At the DFT (PBEsol) level, La2AuO4 in I4/mmm shows a ΔEf of -2.6 eV per atom.
Experiment gives Al1 N1 (P63mc) an electronic permittivity of 4.6 and a refractive index of 2.2. According to DFT (PBE), Al1 N1 has a lowest Γ-point phonon frequency excluding acoustic modes (imaginary reported as negative) of 237.4 cm⁻¹, a mean clamped-ion dielectric constant of 4.542, a n_avg (long-wavelength limit, mean over directions) of 2.131 and a double refraction (ne − no) of 0.051.
According to DFT (PBEsol), F4 K1 Na1 Ni1 in I4mm ((001) in-plane biaxial strain of +2.4%, no out-of-plane cell relaxation) has a highest spin magnetic moment among all atomic sites of 1.695 Bohr magnetons, an E_strained − E_unstrained of 5.279 meV atom⁻¹ and an average in-plane stress (tensile positive) of 2.941 GPa.
According to DFT (PBEsol), Pt2 Se1 Te3 in Pm (remark: doubtful: it relaxed to a cell whose proportions differ from the given one's by over 8%) has a volume of 23 Å^3/atom.
According to DFT (PBEsol), Ge2 N2 O1 in Imm2 has an a-axis lattice constant of 3.070 angstrom, a b-axis length of 9.232 angstrom, a unit-cell parameter c of 4.878 angstrom and a calculated density of 4.546 g/cc.
At the WC level, Ge1 Na2 O3 in Cmc21 shows a conduction-band effective mass of 0.42 m_e.
At the PBE+D3(BJ) level, S2 W1 in P-3m1 shows a density of electronic states g(E) within roughly 0.2 eV on either side of the Fermi level of 0.371 states/eV per atom, a Fermi velocity averaged over the Fermi surface of 4.531 10⁵ m/s and an E − E_2H of 289.2 meV atom⁻¹.
According to EAM (force field), Ag in P6/mmm (remark: without LO-TO splitting) has a highest Γ-point phonon frequency of 166 cm⁻¹.
According to rev-vdW-DF2, H2 O3 Se1 in P1 has a volume of 11 Å^3/atom.
According to WC, N2 V1 W1 in R-3m (pressure: 20 GPa) (remark: doubtful) has a density of electronic states g(E) within roughly 0.2 eV on either side of the Fermi level of 0.714 states/eV per atom and a Fermi velocity averaged over the Fermi surface of 3.877 10⁵ m/s.
According to PET-MAD-S 1.6 (machine-learned potential), As1 In3 N1 P1 in P3m1 has a volume of 23 Å^3/atom.
At the r2SCAN+D3(BJ) level, Ga1 Li1 Se2 in R3m (remark: doubtful: the gap is so narrow that the bands may be inverted) shows a hole effective mass (harmonic mean over directions) of 0.508 m_e.
At the optB86b-vdW level, Si6 V1 W2 in Fmmm shows a ΔEf of -0.4 eV per atom.
At the optB88-vdW level, Cd1 Mg1 S2 in P3m1 (lattice parameters set to MgCdSe2 values) shows a calculated Eg of 1.5 eV.
At the GFN1-xTB (tight binding) level, Al1 Ga5 P6 in Cm (+1.5% equibiaxial strain in (001)) shows an E_strained − E_unstrained of 3.807 meV atom⁻¹ and an average in-plane stress (tensile positive) of 1.796 GPa.
According to PET-OMat-S (machine-learned potential), C1 Sn1 in P63mc has a C44 of 79.32 GPa.
According to DFT (PBE), Al2 As1 P1 in Pm (uniaxial strain ∥ [010]: +1.6%, transverse dimensions constant) has a calculated lowest direct band-gap energy E_dir of 1.382 eV.
According to DFT (PBEsol), SnGeO4 in P-421m has a calculated density of 6.554 g/cc, a mean nearest-neighbour (NN) spacing of 1.927 angstrom, an a-axis lattice constant of 4.599 angstrom, a unit-cell parameter c of 6.117 angstrom and an average distance from the Sn site to its 6 nearest neighbors of 2.053 angstrom.
According to GFN1-xTB (tight binding), Ge1 N4 Si2 in Pm has a conduction-band effective mass of 0.88 m_e.
According to rigid-ion Morse (force field), Ca1 O2 Sr1 in P-6m2 (remark: without LO-TO splitting) has a highest Γ-point phonon frequency of 579 cm⁻¹.
According to PBE+U, Eu1 Ga2 Se4 in Cccm has a highest spin magnetic moment among all atomic sites of 6.740 Bohr magnetons.
At the DFT-LDA level, Ag2 O6 Si1 Te1 in R3 (+3.6% equibiaxial strain in (0001)) (remark: doubtful) shows an E_strained − E_unstrained of 25.63 meV atom⁻¹.
According to r2SCAN meta-GGA, cubic perovskite CsCaBr3 in Pm-3m (remark: doubtful) has a hole effective mass (harmonic mean over directions) of 1.393 m_e.
At the DFT (PBEsol) level, Cd1 O6 Ta1 V1 in P-1 (P-1 site ordering, fraction of unlike pairs = 33%) shows a calculated Eg of 2.5 eV.